Simulation summary

When MnCo₂Al₄ in #166 is calculated with DFT (PBEsol) (remark: not the ground state), the density of states within about 0.2 eV of the Fermi level is 0.427 states/eV per atom, the spin polarisation near the Fermi level is -16.46 %, the shear modulus (Hill average) is 85.33 GPa, the Young's modulus (Hill average) is 214.9 GPa, the elastic constant C11 is 277.9 GPa and the elastic constant C12 is 116.2 GPa.
When ordered Ga₀.₅Al₀.₅N in #8 is calculated with DFT (PBEsol) (remark: without LO-TO splitting), the highest zone-center phonon frequency is 703 cm-1.
When ordered Cd₀.₂₅Mg₀.₇₅O in #115 is calculated with DFT (r2SCAN), the volume is 12.9 Å³/atom.
When CaZnAl₂ in #166 is calculated with DFT (PBEsol), the density of states within about 0.2 eV of the Fermi level is 0.417 states/eV per atom, the mean Fermi velocity is 6.585 10⁵ m/s, the shear modulus (Hill average) is 31.37 GPa, the Young's modulus (Hill average) is 77.58 GPa, the elastic constant C11 is 117.2 GPa and the elastic constant C12 is 28.71 GPa.
When LuCuSi in #186 (+1% equibiaxial strain in (0001)) is calculated with hybrid DFT (HSE06), the theoretical band gap is 0.00 eV.
When CsF₂ in #139 is calculated with HISS (remark: doubtful: the differences between the cells may be largely numerical noise or rounding; without LO-TO splitting), the highest zone-center phonon frequency is 302 cm-1.
When WZrMo₂S₈ in #187 is calculated with HSEsol+SOC, the density of states within about 0.4 eV of the Fermi level is 0.106 states/eV per atom.
When dihafnium silicide (Hf₂Si) in #140 (+2% strain along the [110] axis, no transverse cell relaxation) is calculated with PET-MAD-S 1.6 (machine-learned potential), the energy relative to the unstrained cell is 5.257 meV/atom and the uniaxial stress, positive in tension is 4.512 GPa.
We ran SevenNet-l3i5 (machine-learned potential) on NaAlSnS4 in I-4 and found that its shear modulus (Hill average) is 10.36 GPa, its Young's modulus (Hill average) is 26.91 GPa, its elastic constant C11 is 40.66 GPa, its elastic constant C12 is 13.22 GPa, its elastic constant C13 is 17.85 GPa and its elastic constant C33 is 24.96 GPa.
When rhombohedral double perovskite Ba₂BiSbO₆ (+2% equibiaxial strain in (0001)) is calculated with DD-RSH-CAM, the theoretical smallest direct gap is 4.810 eV.
We ran DFT (r2SCAN) on WGeSi in #189 and found that its volume is 15.2 Å³/atom.
When La₆Zn₄AlGa in #139 is calculated with DFT (PBEsol), the volume is 25.4 Å³/atom.
When SbSO in #139 (under uniaxial strain of -1% in the [110] direction) is calculated with DFT (PBEsol), the lowest optical phonon at the zone centre (negative if imaginary) is 14.57 cm⁻¹.
When Ag4TiTe3S in Cm is calculated with DFT (PBEsol), the formation energy is -0.29 eV/atom.
We ran r²SCAN-L on Mg₄CdZnO₆ in #12 and found that its theoretical band gap is 2.89 eV.
When InB₃N₄ in #215 is calculated with DFT (r2SCAN), the hole mass (harmonic mean over directions) is 0.908 m_e.